| Compound | Symmetry | System | Theory | Result |
|---|---|---|---|---|
| MgPdCs$_2$Br$_6$ | I4/mmm, #139 | - | PBEsol+DMFT | maximum long-time d-shell magnetic moment in the paramagnetic phase 0.000 Bohr magnetons; highest instantaneous on-site magnetic moment of the d electrons 0.809 Bohr magnetons |
| Pd$_3$Ba$_2$O$_5$ | Cmmm, #65 | - | PBEsol+DMFT | maximum long-time d-shell magnetic moment in the paramagnetic phase 0.031 Bohr magnetons; highest instantaneous on-site magnetic moment of the d electrons 0.803 Bohr magnetons |
| Nb$_2$RhIrBa$_2$F$_2$ | P$\bar{4}$m2, #115 | in the unit cell of Ba$_2$IrRhSb$_2$F$_2$ | PBEsol+DMFT | maximum long-time d-shell magnetic moment in the paramagnetic phase 0.455 Bohr magnetons; highest instantaneous on-site magnetic moment of the d electrons 1.804 Bohr magnetons; quasiparticle mass enhancement factor m*/m$_b$ 1.263 |
| Al$_4$CuCo$_2$ | R$\bar{3}$m, #166 | - | PBEsol+DMFT | maximum long-time d-shell magnetic moment in the paramagnetic phase 0.079 Bohr magnetons; highest instantaneous on-site magnetic moment of the d electrons 1.298 Bohr magnetons; quasiparticle mass enhancement factor m*/m$_b$ 1.219 |